Calculated properties

crystal  space group  method  result
Fe6Zn2C  P4/mmm, #123  r²SCAN  ε″ (interband, 0.5 eV) 82; ε″ (interband, 0.75 eV) 41; ε″ (interband, 1 eV) 27; ε″ (interband, 1.25 eV) 26; ε″ (interband, 1.5 eV) 32; ε″ (interband, 2 eV) 18
Mg2Cu4Zn3  C2/m  r²SCAN  ε″ (interband, 0.5 eV) 80; ε″ (interband, 0.75 eV) 29; ε″ (interband, 1 eV) 12; ε″ (interband, 1.25 eV) 7.4; ε″ (interband, 1.5 eV) 6.5; ε″ (interband, 2 eV) 11
Ti6Nb2Al  C2/m, #12  r²SCAN  ε″ (interband, 0.5 eV) 122; ε″ (interband, 0.75 eV) 66; ε″ (interband, 1 eV) 49; ε″ (interband, 1.25 eV) 40; ε″ (interband, 1.5 eV) 30; ε″ (interband, 2 eV) 22
Li2PtH2  Immm  r²SCAN  ε″ (interband, 3 eV) 0.91; ε″ (interband, 5 eV) 3.9
Y4Pd2InGe4  C2/m, #12  r²SCAN  ε″ (interband, 3 eV) 15; ε″ (interband, 5 eV) 8.6
TiSn2  Fddd, #70  r²SCAN  ε″ (interband, 3 eV) 16; ε″ (interband, 5 eV) 11
Ta3Pt5  P4/mmm  r²SCAN  ε″ (interband, 0.5 eV) 54; ε″ (interband, 0.75 eV) 29; ε″ (interband, 1 eV) 16; ε″ (interband, 1.25 eV) 14; ε″ (interband, 1.5 eV) 13; ε″ (interband, 2 eV) 14
ScCuIn5  P4/mmm, #123  r²SCAN  ε″ (interband, 3 eV) 16; ε″ (interband, 5 eV) 3.9
Ti8C2N  C2/m, #12  r²SCAN  ε″ (interband, 0.5 eV) 55; ε″ (interband, 0.75 eV) 38; ε″ (interband, 1 eV) 34; ε″ (interband, 1.25 eV) 24; ε″ (interband, 1.5 eV) 20; ε″ (interband, 2 eV) 19
Ta3Nb4Mo4  C2/m, #12  r²SCAN  ε″ (interband, 0.5 eV) 95; ε″ (interband, 0.75 eV) 46; ε″ (interband, 1 eV) 34; ε″ (interband, 1.25 eV) 27; ε″ (interband, 1.5 eV) 26; ε″ (interband, 2 eV) 26
BaRhAgSb2  P4/nmm  r2SCAN+rVV10  ε″ (interband, 3 eV) 8.6; ε″ (interband, 5 eV) 8.4
Ba4Ta3VO12  Im-3m  r2SCAN+U  ε″ (interband, 0.5 eV) 0.56; ε″ (interband, 0.75 eV) 0.02; ε″ (interband, 1 eV) 0.01; ε″ (interband, 1.25 eV) 0.23; ε″ (interband, 1.5 eV) 3.9; ε″ (interband, 2 eV) 0.96
FeRhPtZn  F-43m, #216  r²SCAN  ε″ (interband, 3 eV) 19; ε″ (interband, 5 eV) 7.5
YbMgSn  P-62m, #189  r²SCAN  ε″ (interband, 3 eV) 15; ε″ (interband, 5 eV) 5.0
Li4Ag4Al  I4/mmm  r²SCAN  ε″ (interband, 0.5 eV) 114; ε″ (interband, 0.75 eV) 49; ε″ (interband, 1 eV) 34; ε″ (interband, 1.25 eV) 23; ε″ (interband, 1.5 eV) 18; ε″ (interband, 2 eV) 7.8
ScZn2Ge2  Cmcm, #63  r²SCAN  ε″ (interband, 0.5 eV) 88; ε″ (interband, 0.75 eV) 57; ε″ (interband, 1 eV) 44; ε″ (interband, 1.25 eV) 34; ε″ (interband, 1.5 eV) 30; ε″ (interband, 2 eV) 30
Ti3MoNi  Cmcm  r²SCAN  ε″ (interband, 3 eV) 21; ε″ (interband, 5 eV) 11
Ba3Pd4Ag2  C2/m, #12  r²SCAN  ε″ (interband, 3 eV) 9.2; ε″ (interband, 5 eV) 3.9
Y6BiAs3S2  C2/m  r²SCAN  ε″ (interband, 3 eV) 8.4; ε″ (interband, 5 eV) 8.4
Ba3Pd4In4  I-43m, #217  r²SCAN  ε″ (interband, 0.5 eV) 79; ε″ (interband, 0.75 eV) 53; ε″ (interband, 1 eV) 38; ε″ (interband, 1.25 eV) 19; ε″ (interband, 1.5 eV) 15; ε″ (interband, 2 eV) 9.1
La4RuIr2  C2/m, #12  r²SCAN  ε″ (interband, 0.5 eV) 38; ε″ (interband, 0.75 eV) 29; ε″ (interband, 1 eV) 28; ε″ (interband, 1.25 eV) 27; ε″ (interband, 1.5 eV) 28; ε″ (interband, 2 eV) 23
Ba3Mg3Zn8  Immm, #71  r²SCAN  ε″ (interband, 3 eV) 9.5; ε″ (interband, 5 eV) 3.2
Sn5Sb4Se  I4/mmm  r2SCAN+rVV10  ε″ (interband, 3 eV) 9.2; ε″ (interband, 5 eV) 2.6
La2Ag2GeSi  P-6m2, #187  r²SCAN  ε″ (interband, 0.5 eV) 4.2; ε″ (interband, 0.75 eV) 6.0; ε″ (interband, 1 eV) 26; ε″ (interband, 1.25 eV) 36; ε″ (interband, 1.5 eV) 25; ε″ (interband, 2 eV) 15
Sr2Zn3GaGe4  P-4m2, #115  r²SCAN  ε″ (interband, 0.5 eV) 27; ε″ (interband, 0.75 eV) 14; ε″ (interband, 1 eV) 11; ε″ (interband, 1.25 eV) 12; ε″ (interband, 1.5 eV) 14; ε″ (interband, 2 eV) 23
Ca2Pd4AuSn3  P-4m2, #115  r²SCAN  ε″ (interband, 0.5 eV) 84; ε″ (interband, 0.75 eV) 45; ε″ (interband, 1 eV) 31; ε″ (interband, 1.25 eV) 24; ε″ (interband, 1.5 eV) 15; ε″ (interband, 2 eV) 8.4
Ir2ZnIn  Fm-3m  r²SCAN  ε″ (interband, 3 eV) 11; ε″ (interband, 5 eV) 4.9
BaAg2In10  Fmmm, #69  r²SCAN  ε″ (interband, 3 eV) 8.8; ε″ (interband, 5 eV) 2.2
Pt2AuBi4  Fd-3m, #227  r2SCAN+rVV10  ε″ (interband, 3 eV) 13; ε″ (interband, 5 eV) 6.0
MoNi2Ir  I-4m2, #119  r²SCAN  ε″ (interband, 3 eV) 35; ε″ (interband, 5 eV) 7.9
Y2Au4AlSi3  P-4m2, #115  r²SCAN  ε″ (interband, 0.5 eV) 33; ε″ (interband, 0.75 eV) 29; ε″ (interband, 1 eV) 31; ε″ (interband, 1.25 eV) 18; ε″ (interband, 1.5 eV) 17; ε″ (interband, 2 eV) 20
CaMg2Pd  Cmcm, #63  r²SCAN  ε″ (interband, 0.5 eV) 73; ε″ (interband, 0.75 eV) 46; ε″ (interband, 1 eV) 29; ε″ (interband, 1.25 eV) 23; ε″ (interband, 1.5 eV) 13; ε″ (interband, 2 eV) 6.2